First-principles data

1. PdSi3Y (space group P2/m, no. 10): r2SCAN volume-normalized absorption cross section of a small nanosphere in water (400–700 nm) 13 μm²/μm³, volume-normalized absorption cross section of a small nanosphere in water (700–1350 nm) 5.7 μm²/μm³